First-principles data

## ordered LiSn0.5Ge0.5Se2 [No. 8]
BEEF-vdW results
E_f: -0.72 eV atom⁻¹